YNi₄Ge in Cmmm, #65 by GGA-PBEsol => frequency of the lowest Γ-point optical mode (negative values denote imaginary frequencies) 108.3 1/cm
Zn₂GeSiSb₃P in P1, #1 by PET-OMAD-S (machine-learned potential) => frequency of the lowest Γ-point optical mode (negative values denote imaginary frequencies) 57.32 1/cm
CsMg₄PAs₂ in P4/mmm, #123, (100) in-plane biaxial strain of -2% by r2SCAN meta-GGA => frequency of the lowest Γ-point optical mode (negative values denote imaginary frequencies) 48.57 1/cm, one-third of the trace of the high-frequency dielectric tensor 6.342, long-wavelength index of refraction (isotropic average) 2.518
W₂CuRh in Pmm2, #25 by GGA-PBEsol => frequency of the lowest Γ-point optical mode (negative values denote imaginary frequencies) 71.65 1/cm, λ_ep 0.524, electronic MFP λ_e (T = 300 K) 4.746 nm